Simulation summary

HSE06 gives S on O's site next to interstitial F in monoclinic HfO2 (P21/c) (charge 0, spin 1/2, on the O site with 3 Hf at a mean 2.08 Å, about C1 symmetry, nucleus: S with 3 O at 2.24 to 2.53 Å, 4 Hf at 2.45 to 2.64 Å and 1 F at 2.54 Å, part of the defect and with the most spin) (remark: this charge is never the stable one; the isotropic part lacks core polarization) an isotropic component of the sulfur-33 hyperfine interaction of 25.8 MHz and a b(³³S) [A∥ = a + 2b] of 59.1 MHz.